{"formula": "cubic KSrRhH₆(110) surface", "sg": "F-43m", "case": "film thickness 5.4 Å", "xc": "HSE06", "computed bandgap [eV]": 4.5}
{"formula": "Mg3S2Se", "sg": "Immm", "case": "(100) surface, 7.4 Å film", "xc": "r2SCAN+SOC", "computed bandgap [eV]": 2.2}
{"formula": "monoclinic InPS₂Se₂(100) surface", "sg": "C2", "case": "film thickness 11.8 Å", "xc": "HSE06", "computed bandgap [eV]": 2.5}
{"formula": "SrBi2O6", "sg": "P-31m", "case": "(11-20) surface, 8.4 Å film", "xc": "HSE06@PBE", "computed bandgap [eV]": 2.3, "experimental value": "bulk SrBi2O6 (P-31m): optical gap 2.0 eV (diffuse reflectance)"}
{"formula": "tetragonal Pd₂AuGa₂", "sg": "P4/mbm", "xc": "LDA", "computed bandgap [eV]": 0.0}
{"formula": "orthorhombic HgS", "sg": "Pnma", "xc": "DSH", "computed bandgap [eV]": 2.6, "experimental value": "HgS (hexagonal, P3121): band gap 2.0 eV (300 K)"}
{"formula": "cubic LiNi₂Si(110) surface", "sg": "Fm-3m", "case": "film thickness 5.8 Å", "xc": "HSE06", "computed bandgap [eV]": 0.0}
{"formula": "AuSn", "sg": "Pnma", "xc": "HSEsol", "computed bandgap [eV]": 0.0, "experimental value": "AuSn (B8_1, P63/mmc): band gap 0 eV (a metal, no gap)"}
{"formula": "Pt2NiTe6", "sg": "P-31m", "xc": "r²SCAN", "computed bandgap [eV]": 0.0}
{"formula": "TaW2Mo", "case": "(010) film, about 11 Å thick (on the ordered crystal's own axes), with Ru for the outermost Mo", "xc": "HSE06", "computed bandgap [eV]": 0.0}
{"formula": "monoclinic As₂O₃", "sg": "C2", "case": "2D slab, 4-layer slab", "xc": "HSE12s", "computed bandgap [eV]": 4.8, "experimental value": "bulk As2O3 (phase not stated): band gap 4.0 eV (approximate value)"}
{"formula": "Ta2IrAl3", "sg": "P63/mmc", "case": "(10-10) surface, 13.3 Å film", "xc": "PBEsol", "computed bandgap [eV]": 0.0}
{"formula": "Ba2RhNi", "sg": "R3m", "xc": "HSE06", "computed bandgap [eV]": 0.0}
{"formula": "RhCu3", "sg": "I4/mmm", "case": "(100) surface, 3.7 Å film", "xc": "PBEsol+DMFT", "computed bandgap [eV]": 0.0}
{"formula": "monoclinic ScRhPt₂", "sg": "C2/m", "xc": "SOGGA11", "computed bandgap [eV]": 0.0}
{"formula": "tetragonal Ti₃Mo₂Zn", "sg": "P4/mmm", "xc": "r2SCAN+SOC", "computed bandgap [eV]": 0.0}
{"formula": "monoclinic PbSnSSe", "sg": "Pm", "case": "2D slab, 2-layer slab", "xc": "r²SCAN", "remark": "doubtful: the gap is so narrow that the bands may be crossed or inverted", "computed bandgap [eV]": 0.1}
{"formula": "Ca2RuSi2", "sg": "C2/m", "case": "(010) surface, 4.3 Å film", "xc": "HSE06", "computed bandgap [eV]": 0.0}
{"formula": "tetragonal Y₄NbN₅", "sg": "I4", "xc": "HSE12s+SOC", "computed bandgap [eV]": 0.0}
{"formula": "Sr2CeO4", "sg": "Pbam", "xc": "HISS+SOC", "computed bandgap [eV]": 4.9}
{"formula": "Ni6AuZn5", "sg": "P2/m", "case": "(001) surface, 6.2 Å film", "xc": "r²SCAN", "computed bandgap [eV]": 0.0}
{"formula": "trigonal Al₂WO₆(11-20) surface", "sg": "P-31m", "case": "film thickness 9.5 Å", "xc": "HSE06", "computed bandgap [eV]": 4.1}
{"formula": "tetragonal Rh₄Al(110) surface", "sg": "I4/m", "case": "film thickness 16.9 Å", "xc": "HSE06", "computed bandgap [eV]": 0.0}
{"formula": "trigonal Rb₂LiRhH₆", "sg": "P-3m1", "xc": "HISS", "computed bandgap [eV]": 5.1}
{"formula": "tetragonal Rh₅Zn(101) surface", "sg": "P4/mmm", "case": "film thickness 13.1 Å", "xc": "HSE06", "computed bandgap [eV]": 0.0}
{"formula": "tetragonal LiCaAs(001) surface", "sg": "P4/nmm", "case": "film thickness 13.7 Å", "xc": "LDA", "computed bandgap [eV]": 0.9}
{"formula": "rhombohedral MgGa₂O₄", "sg": "R3m", "xc": "rev-vdW-DF2", "computed bandgap [eV]": 2.6}
{"formula": "hexagonal Mg₆ZnIn₂(10-10) surface", "sg": "P-62m", "case": "film thickness 7.0 Å", "xc": "HSE06", "computed bandgap [eV]": 0.0}
{"formula": "monoclinic BeCdHgTe₃", "sg": "Cm", "xc": "HSE06", "computed bandgap [eV]": 1.5}
{"formula": "CaCdOS", "sg": "Pmm2", "xc": "DD-RSH-CAM", "computed bandgap [eV]": 1.7}
{"formula": "Sr2PtI", "case": "(010) film, about 9 Å thick (on the ordered crystal's own axes), with Br for the outermost I", "xc": "r²SCAN", "computed bandgap [eV]": 0.0}
{"formula": "tetragonal Ni₂AuZn(100) surface", "sg": "I-4m2", "case": "film thickness 5.6 Å", "xc": "BLYP", "computed bandgap [eV]": 0.0}